[r2SCAN] ScYSe2O6F2 [#6], +1.6% biaxial strain in the (010) plane (remark: doubtful): harmonic mean of the directional hole effective masses = 2.278 mₑ
[PET-MAD-S 1.6 (machine-learned potential)] CdPt4PdSb [P4/mmm]: wavenumber of the lowest-lying optical phonon at the Brillouin zone centre (negative if imaginary) = 64.88 cm-1
[r2SCAN] Li4HgP2 [R-3m]: mean atomic volume = 19 Å^3/atom
[PBEsol] Al7As4Sb3 [#146], +1.6% uniaxial strain along [0001]: electron effective mass m* = 0.32 mₑ